Simulation summary

| Formula | Symmetry | Theory | rms Fermi velocity [10⁵ m/s] | Plasma frequency ωp along a [eV] | Plasma energy along the b direction [eV] | Intraband plasma frequency for c-axis polarisation [eV] |
|---|---|---|---|---|---|---|
| IrAl3 | P63/mmc | r²SCAN | 5.52 | 3.36 | 3.36 | 3.60 |
| A15 V3Sb | Pm-3n | r²SCAN | 2.11 | 1.87 | 1.87 | 1.87 |